Calculated properties

With r2SCAN, with independent particles, we obtain for Ba$_{3}$Ta$_{2}$O$_{7}$ (I4/mmm, tetragonal) an imaginary refractive index k of the film at 193 nm of 0.96 and a film refractive index at 193 nm of 2.33. Calculations on Sr$_{4}$Ag$_{3}$Zn (Pmm2, orthorhombic) with r2SCAN, with independent particles yield an imaginary refractive index k of the film at 193 nm of 1.16, a film refractive index at 193 nm of 1.05 and a film thickness required to reach an optical density of 3 at 193 nm of 96 nm. With r2SCAN, with independent particles, we obtain for Sc$_{4}$Zn$_{3}$Al (R$\bar{3}$m, rhombohedral) an imaginary refractive index k of the film at 193 nm of 2.81 and a film refractive index at 193 nm of 1.48. With r2SCAN with the gap of HSE06, with independent particles, we obtain for α-magnesium pyrovanadate an imaginary refractive index k of the film at 193 nm of 1.01 and a film refractive index at 193 nm of 2.14. With r2SCAN+rVV10 with the gap of HSE06, with independent particles, we obtain for chalcopyrite silver aluminum selenide an imaginary refractive index k of the film at 193 nm of 1.55 and a film refractive index at 193 nm of 2.40. With r2SCAN with the gap of HSE06, with independent particles, we obtain for orthorhombic CaZrO3 (Pnma) an imaginary refractive index k of the film at 193 nm of 0.46 and a film refractive index at 193 nm of 2.84. Calculations on TiV2O4 (Fd-3m) with r2SCAN+rVV10 with the gap of HSE06, with independent particles yield an imaginary refractive index k of the film at 193 nm of 0.18 and a film refractive index at 193 nm of 2.16. With r2SCAN, with independent particles, we obtain for MnFe2Co (I4/mmm) an imaginary refractive index k of the film at 193 nm of 1.96, a film refractive index at 193 nm of 1.04 and a film thickness required to reach an optical density of 3 at 193 nm of 57 nm. With r2SCAN with the gap of HSE06, with independent particles, we obtain for orthorhombic calcium titanate (Pnma, orthorhombic) an imaginary refractive index k of the film at 193 nm of 1.47 and a film refractive index at 193 nm of 1.67. Calculations on Dy$_{2}$CO (I4$_{1}$/amd, tetragonal) with r2SCAN, with independent particles yield an imaginary refractive index k of the film at 193 nm of 1.08 and a film refractive index at 193 nm of 2.06. Calculations on Pr3AsSe2 (Immm) with r2SCAN, with independent particles yield an imaginary refractive index k of the film at 193 nm of 2.04, a film refractive index at 193 nm of 1.99 and a film thickness required to reach an optical density of 3 at 193 nm of 52 nm. With r2SCAN with the gap of HSE06, with independent particles, we obtain for In3GaP4 (P-43m) an imaginary refractive index k of the film at 193 nm of 2.88 and a film refractive index at 193 nm of 1.97.